DFT results

niobium arsenide(001) slab (space group I4_1md) by r2SCAN meta-GGA → γ_surf 2.1 J/m2
CeMnFeB6(231) slab (space group Pbam) by r2SCAN meta-GGA → γ_surf 2.0 J/m2
HfFe(111) slab (space group Cmcm) by r2SCAN meta-GGA → γ_surf 2.0 J/m2
FeBeSi(010) slab (space group Fdd2), spin polarisation off by r2SCAN meta-GGA → γ_surf 2.4 J/m2
manganese titanate-II(11-26) slab by r²SCAN+U → γ_surf 1.3 J/m2
SrMgZr2N4(01-18) slab (space group R-3m) by r2SCAN meta-GGA → γ_surf 0.9 J/m2
BaClF5(101) slab (space group I4/mcm) by r2SCAN meta-GGA → γ_surf 0.2 J/m2
zinc thiogallate(101) slab (space group P-42m) by r2SCAN meta-GGA → γ_surf 0.6 J/m2
lithium hexafluorosilicate(10-12) slab (space group P321) by r2SCAN meta-GGA → γ_surf 0.4 J/m2
LuCr2Ga4(110) slab (space group I4/mmm) by DFT (PBEsol) (remark: perhaps lowered by a distortion) → γ_surf 1.5 J/m2
YZrMn2C2(001) slab (space group P-4m2) by r²SCAN+rVV10 → γ_surf 2.0 J/m2
Nb4O5 (space group P42/nmc), (110) surface by r2SCAN meta-GGA → γ_surf 1.9 J/m2
Ce6Fe2Ga(20-1) slab (space group C2/m) by r2SCAN meta-GGA → γ_surf 0.9 J/m2
B4O3N2(311) slab (space group Fdd2) by r2SCAN meta-GGA (remark: may be polar) → γ_surf 1.7 J/m2
InCr2W2O3F9(10-14) slab (space group R32) by r²SCAN+U (remark: may be polar) → γ_surf 1.1 J/m2
KSrRhNbO6 (space group Fddd), (113) surface by DFT (PBEsol) → γ_surf 1.1 J/m2